First-principles data

Crystal & Space group & System & Method & Result & experiment \\
\hline
trigonal V$_2$Ru & #164 & - & SOGGA11 & electronic density of states near the Fermi level (within about 0.2 eV) 0.845 states/eV per atom; average electron speed at the Fermi level 3.843 10⁵ m/s & - \\
chalcopyrite silver aluminium sulfide & #122 & - & DFT-HSE06 & cell parameter a 5.736 Å; c 10.38 Å; crystallographic density D$_x$ 3.870 g/cm^3; average nearest-neighbor distance 2.338 Å & a = 5.707, c = 10.28 Å (chalcopyrite, 298 K), density 3.94 g/cm³ (chalcopyrite) \\
rhombohedral Co$_4$P$_4$Se$_3$S & #146 & +2% (11$\bar{2}$0) biaxial strain & DFT-r2SCAN & strain energy 11.37 meV atom⁻¹; average in-plane stress (tensile positive) 6.309 GPa & - \\
triclinic C$_{32}$H$_{34}$N$_2$O$_2$Te$_2$ & #2 & - & rVV10 & m$_h$* (harmonic average over directions) 2.654 m_e; Voigt–Reuss–Hill shear modulus 4.67 GPa; isotropic Young's modulus in the Voigt–Reuss–Hill (VRH) scheme 12.41 GPa; polycrystalline Poisson's ratio ν (Hill average) 0.328 & - \\